HISS predicts that an O vacancy with 2 N replacing 2 neighboring O near the a-SiO2/a-InGaZnO4 interface (model 2) (0.4 Å into the a-SiO2 from interface 1) (remark: one site in one model; a nearby site is lower; a lower state of another sort isn't counted; includes a wider rearrangement of the stack; the same calculation in HSE06 missed its lab check) has an ε(+1/0) − E_VBM, a-InGaZnO4 of 1.65 eV.

HSE06 hybrid DFT gives substitutional N on an O site near the amorphous Al2O3/amorphous InGaZnO4 interface (2.5 Å into the a-InGaZnO4 from interface 1) (remark: one site in one model; the glass itself may hold the carrier; includes a wider rearrangement of the stack; its depth differs with its charge; this method missed its lab check) an ε(+3/+1) − E_VBM, a-InGaZnO4 of 1.77 eV.